Simulation summary

WSi₂ (#139) (0.2 at.% Si-rich) was studied in PBEsol + transition-state theory with r²SCAN vibrations (remark: the same calculation in r2SCAN missed its lab check on diffusion in compounds; a lower path may exist; may not be converged with the cell's size), where its E_a of W net-transport diffusivity (not tracer) at 300 °C, ∥ c equals 7.41 eV, its log₁₀(D_c / cm² s⁻¹) for net W transport at 100 °C (non-tracer) equals -100.0, its log₁₀(D_c / cm² s⁻¹) for net W transport at 300 °C (non-tracer) equals -65.3 and its log₁₀(D_c / cm² s⁻¹) for net W transport at 400 °C (non-tracer) equals -55.6.